DFT results

Ag7Mg3Co7Pt3Au6O26 (#146) | r²SCAN+U | formation energy -1.03 eV/atom